crystal	space group	case	theory	result
β-W-type InNb₃	-	substitutional tungsten on the niobium site, 1 out of 24	r2SCAN	D(E) averaged from about 0.4 eV below to about 0.4 eV above EF 1.224 states/eV per atom
monoclinic AgPdS₄	No. 13	-	r2SCAN	D(E) averaged from about 0.4 eV below to about 0.4 eV above EF 0.512 states/eV per atom
tetragonal GaRh₃La₂Si₄	No. 115	-	r2SCAN+SOC	D(E) averaged from about 0.4 eV below to about 0.4 eV above EF 0.526 states/eV per atom
SrBi2O4	C2/m	Mg substituting for Bi (site 2 of 2), 1 in 8	DD-r2SCANH	calculated ε(lowest unoccupied) − ε(highest occupied) 3.104 eV; net μ_spin per cell 1 μ_B; largest local spin magnetic moment μ_spin 0.841 μ_B